Simulation summary

compound & case & functional & remark & ¹⁷O QCC (C_Q) [MHz] \\
\hline
amorphous InGaZnO$_{4}$ with a low mass density of 4.75 g cm⁻³ & O atom (bonded to 1 In and 2 Ga; 3.46 Å from the defect) at interstitial H (charge +1; as a hydroxyl; nearest metals Zn at 2.4 Å, In at 2.5 Å, Zn at 2.8 Å, Zn at 2.9 Å and Ga at 3.2 Å) & LAK on r2SCAN geometries & such values missed their lab check; a learned potential made the glass; includes a lasting rearrangement of the glass & 4.36 \\